DFT results

formula, symmetry, case, theory, density of states N(E) averaged over approximately E_F ± 0.4 eV [states/eV per atom]
SrRu4Sb12, Im-3, "Sb-site As (As_Sb), 1 of 24 replaced", BEEF-vdW, 0.635
BaPtAl6, P4/mmm, "neutral Pt interstitial, 32-atom cell", mTASK, 0.240
YRu4P12, Im-3, -, PBEsol, 0.184
Ni9Ge2As, P4/mmm, "neutral Ge on the Ni site (Ge_Ni) (site 4 of 4), simulation box of 48 atoms", PBEsol, 0.688